Crystal; Space group; Functional; Single-crystal elastic constant C44 [GPa]; Poisson's ratio from the Hill-averaged bulk and shear moduli; Polycrystalline P-wave velocity [km s⁻¹]; Shear sound speed (polycrystalline) [km s⁻¹]; Debye characteristic temperature from elastic data [K]
tetragonal Sc₃Zn₂Ga; P4/mmm, No. 123; SevenNet-0 (machine-learned potential); 19.05; 0.416; 4.318; 1.635; 206.9
MgZnGa; F-43m; HSE06; 31.36; 0.285; 4.378; 2.401; 296.5
BaZn4Ge2Si; P4/mmm; SevenNet-l3i5 (machine-learned potential); 21.50; 0.346; 3.581; 1.737; 212.7
ScRhPd2; P4/mmm; SevenNet-0 (machine-learned potential); 54.87; 0.383; 4.689; 2.045; 273.3